Computed values

Formula; Symmetry; Theory; Remark; Result
TaWMoAs3; R3; PET-OMat-S (machine-learned potential); -; "C44 159.6 GPa; polycrystalline Poisson's ratio ν (Hill average) 0.255; longitudinal sound speed in the polycrystalline material 5.394 km s⁻¹; transverse wave speed c_T in a polycrystalline solid 3.092 km s⁻¹; elastic-constant Debye temperature T_D 399.2 K"
MnFe2Rh; #139; MACE-MPA-0 (machine-learned potential); -; "C44 106.0 GPa; polycrystalline Poisson's ratio ν (Hill average) 0.258; longitudinal sound speed in the polycrystalline material 5.218 km s⁻¹; transverse wave speed c_T in a polycrystalline solid 2.981 km s⁻¹; elastic-constant Debye temperature T_D 424.2 K"
Heusler TiPd2In; -; BEEF-vdW; -; "C44 62.30 GPa; polycrystalline Poisson's ratio ν (Hill average) 0.392"
K5CuSbAs; #160; PET-MAD-S 1.6 (machine-learned potential); -; "C44 6.52 GPa; polycrystalline Poisson's ratio ν (Hill average) 0.284"
Hg5SSe4; I-4; PET-OMat-S (machine-learned potential); -; "C44 22.06 GPa; polycrystalline Poisson's ratio ν (Hill average) 0.344; longitudinal sound speed in the polycrystalline material 2.884 km s⁻¹; transverse wave speed c_T in a polycrystalline solid 1.407 km s⁻¹; elastic-constant Debye temperature T_D 151.4 K"
La2CdCu; #123; PET-OMat-S (machine-learned potential); -; "C44 22.68 GPa; polycrystalline Poisson's ratio ν (Hill average) 0.319; longitudinal sound speed in the polycrystalline material 3.207 km s⁻¹; transverse wave speed c_T in a polycrystalline solid 1.652 km s⁻¹; elastic-constant Debye temperature T_D 182.7 K"
Lu3InS6; #146; SevenNet-0 (machine-learned potential); -; "C44 27.93 GPa; polycrystalline Poisson's ratio ν (Hill average) 0.348; longitudinal sound speed in the polycrystalline material 4.322 km s⁻¹; transverse wave speed c_T in a polycrystalline solid 2.089 km s⁻¹; elastic-constant Debye temperature T_D 243.3 K"
HgZn7Te8; #156; Stillinger-Weber (force field); -; "C44 17.01 GPa; polycrystalline Poisson's ratio ν (Hill average) 0.331; longitudinal sound speed in the polycrystalline material 3.543 km s⁻¹; transverse wave speed c_T in a polycrystalline solid 1.782 km s⁻¹; elastic-constant Debye temperature T_D 193.7 K"
Ta2NbVN4; #99; MACE-MPA-0 (machine-learned potential); not the ground state; "C44 91.88 GPa; polycrystalline Poisson's ratio ν (Hill average) 0.338; longitudinal sound speed in the polycrystalline material 6.371 km s⁻¹; transverse wave speed c_T in a polycrystalline solid 3.154 km s⁻¹; elastic-constant Debye temperature T_D 482.5 K"
LaAgZnAl2; #119; PET-MAD-S 1.6 (machine-learned potential); -; "C44 41.96 GPa; polycrystalline Poisson's ratio ν (Hill average) 0.304; longitudinal sound speed in the polycrystalline material 4.537 km s⁻¹; transverse wave speed c_T in a polycrystalline solid 2.407 km s⁻¹; elastic-constant Debye temperature T_D 292.7 K"
SrAuZnSi2; #119; SevenNet-l3i5 (machine-learned potential); -; "C44 28.41 GPa; polycrystalline Poisson's ratio ν (Hill average) 0.360; longitudinal sound speed in the polycrystalline material 3.903 km s⁻¹; transverse wave speed c_T in a polycrystalline solid 1.824 km s⁻¹; elastic-constant Debye temperature T_D 226.8 K"
SrTiV2O8; #164; PET-MAD-S 1.6 (machine-learned potential); -; "C44 28.40 GPa; polycrystalline Poisson's ratio ν (Hill average) 0.310; longitudinal sound speed in the polycrystalline material 5.934 km s⁻¹; transverse wave speed c_T in a polycrystalline solid 3.115 km s⁻¹; elastic-constant Debye temperature T_D 424.3 K"
Ti6InSb2; P-62m; SevenNet-l3i5 (machine-learned potential); doubtful: it relaxed to a cell whose proportions differ from the given one's by over 8%; "C44 49.99 GPa; polycrystalline Poisson's ratio ν (Hill average) 0.420; longitudinal sound speed in the polycrystalline material 4.704 km s⁻¹; transverse wave speed c_T in a polycrystalline solid 1.747 km s⁻¹; elastic-constant Debye temperature T_D 221.8 K"
NbVCN; #187; PET-OMat-S (machine-learned potential); -; "C44 164.2 GPa; polycrystalline Poisson's ratio ν (Hill average) 0.269; longitudinal sound speed in the polycrystalline material 8.364 km s⁻¹; transverse wave speed c_T in a polycrystalline solid 4.703 km s⁻¹; elastic-constant Debye temperature T_D 714.2 K"
W3Mo5; #99; PBEsol; -; "C44 118.7 GPa; polycrystalline Poisson's ratio ν (Hill average) 0.304; longitudinal sound speed in the polycrystalline material 5.857 km s⁻¹; transverse wave speed c_T in a polycrystalline solid 3.107 km s⁻¹; elastic-constant Debye temperature T_D 415.0 K"
In2S2Se; #109; PET-OMat-S (machine-learned potential); -; "C44 0.96 GPa; polycrystalline Poisson's ratio ν (Hill average) 0.398; longitudinal sound speed in the polycrystalline material 2.433 km s⁻¹; transverse wave speed c_T in a polycrystalline solid 1.002 km s⁻¹; elastic-constant Debye temperature T_D 105.8 K"
BaCaAs2; #187; PBEsol; -; "C44 28.76 GPa; polycrystalline Poisson's ratio ν (Hill average) 0.266; longitudinal sound speed in the polycrystalline material 4.107 km s⁻¹; transverse wave speed c_T in a polycrystalline solid 2.320 km s⁻¹; elastic-constant Debye temperature T_D 245.9 K"
AgIn4AlSe8; P-42m; PET-OMAD-S (machine-learned potential); -; "C44 18.23 GPa; polycrystalline Poisson's ratio ν (Hill average) 0.272; longitudinal sound speed in the polycrystalline material 2.999 km s⁻¹; transverse wave speed c_T in a polycrystalline solid 1.679 km s⁻¹; elastic-constant Debye temperature T_D 184.7 K"
Ti3Cu; #123; PET-OMAD-S (machine-learned potential); -; "C44 70.53 GPa; polycrystalline Poisson's ratio ν (Hill average) 0.357; longitudinal sound speed in the polycrystalline material 5.313 km s⁻¹; transverse wave speed c_T in a polycrystalline solid 2.505 km s⁻¹; elastic-constant Debye temperature T_D 338.9 K"
MoNi2Ru; #123; MACE-MPA-0 (machine-learned potential); -; "C44 146.4 GPa; polycrystalline Poisson's ratio ν (Hill average) 0.324; longitudinal sound speed in the polycrystalline material 6.038 km s⁻¹; transverse wave speed c_T in a polycrystalline solid 3.082 km s⁻¹; elastic-constant Debye temperature T_D 438.1 K"
Sc4PdAg3; #123; MACE-MPA-0 (machine-learned potential); -; "C44 38.60 GPa; polycrystalline Poisson's ratio ν (Hill average) 0.319; longitudinal sound speed in the polycrystalline material 4.264 km s⁻¹; transverse wave speed c_T in a polycrystalline solid 2.201 km s⁻¹; elastic-constant Debye temperature T_D 270.9 K"
In3AlSb4; #121; PET-OMAD-S (machine-learned potential); -; "C44 28.93 GPa; polycrystalline Poisson's ratio ν (Hill average) 0.282; H_V (empirical estimate) 3.312 GPa; longitudinal sound speed in the polycrystalline material 3.661 km s⁻¹; transverse wave speed c_T in a polycrystalline solid 2.018 km s⁻¹; elastic-constant Debye temperature T_D 208.6 K"
MgNbIrZn; #216; HSE06; -; "C44 102.9 GPa; polycrystalline Poisson's ratio ν (Hill average) 0.331; longitudinal sound speed in the polycrystalline material 5.065 km s⁻¹; transverse wave speed c_T in a polycrystalline solid 2.543 km s⁻¹; elastic-constant Debye temperature T_D 340.4 K"
CaPt2Sn; #123; PET-OMat-S (machine-learned potential); -; "C44 30.82 GPa; polycrystalline Poisson's ratio ν (Hill average) 0.388; longitudinal sound speed in the polycrystalline material 3.441 km s⁻¹; transverse wave speed c_T in a polycrystalline solid 1.472 km s⁻¹; elastic-constant Debye temperature T_D 183.9 K"